DFT results

At the DFT-r2SCAN level, AuRhO2 (P63/mmc) shows an elastic stiffness constant C$_{11}$ of 251 GPa, an elastic stiffness constant C$_{12}$ of 119 GPa, an elastic stiffness constant C$_{13}$ of 156 GPa, an elastic stiffness constant C$_{33}$ of 392 GPa and an elastic stiffness constant C$_{44}$ of 30.2 GPa.